{"formula": "hydroxylated α-cristobalite SiO2(101) (single silanols, 4.9 OH/nm²)", "case": "C atom (in C6H20HfLaN3O2; bonded to 3 H and N; one of 5 alike) of the adsorbed product of the step La-O-H* + Hf(NMe2)4 → La-O-Hf(NMe2)3* + HNMe2 (earlier: LaCp3 binds at O-H and loses Cp as CpH, then H2O replaces the grafted group's Cp with OH, releasing CpH (twice)), adsorbate coverage of 0.61 per nm²", "xc": "HSE06 ΔSCF on r²SCAN+rVV10 geometries", "remark": "not checked against measurements; the product may have lower forms", "C 1s binding energy shift relative to C bonded to 3 H and one N in gas-phase TDMAH [eV]": 0.14}
{"formula": "adsorbate-free cubic-phase TaN(100) with structural distortion", "case": "C atom (bonded to 3 H and Si) of intact adsorbed SiMe2(NMe2)2, adsorbate coverage of 0.65 per nm²", "xc": "PBEsol ΔSCF on r²SCAN+rVV10 geometries", "remark": "not checked against measurements; the thin slab distorts; the surface is metastable, as it has a lower form; partly dissociated, with a bond stretched by over 18%; the slab is probably too thin, so it may be 0.4 eV off; the hole is probably overscreened in this small cell", "C 1s core-level shift relative to C bonded to 3 H and Si in gas-phase SiMe2(NMe2)2 after adding the work function of the adsorbate-free surface [eV]": -0.91}
{"formula": "Cl-covered Si(100)-p(2×1) with all dimers doubly occupied (one Cl per dimer Si)", "case": "C atom (in C2H5; bonded to 3 H and C) of reacted GaEt3 (split into C4H10ClGa (with Cl from the slab, with no bond to the surface) and C2H5 (on Si)), adsorbate coverage of 0.85 per nm²", "xc": "r²SCAN ΔSCF on r²SCAN+rVV10 geometries", "remark": "not checked against measurements; other products may be lower", "shift in carbon 1s binding energy from that of carbon bonded to 3 H and one C in gaseous triethylgallium (TEG) [eV]": -0.70, "initial-state part of the C 1s shift (relative to C bonded to 3 H and C in gaseous GaEt3) [eV]": 0.96, "final-state (screening) part of the C 1s shift (relative to C bonded to 3 H and C in gaseous GaEt3) [eV]": -1.66}
{"formula": "pristine W(110)", "case": "C atom (in C4H4; bonded to H and 2 C, and to 2 W of the surface) of reacted thiophene (split into C4H4 (on W) and S (on W)), adsorbate coverage of 0.88 per nm²", "xc": "PBEsol ΔSCF on r²SCAN+rVV10 geometries", "remark": "not checked against measurements; other products may be lower", "core-level C 1s binding-energy shift (relative to C bonded to H and 2 C in gaseous thiophene, after adding the adsorbate-free surface's work function) [eV]": -1.15}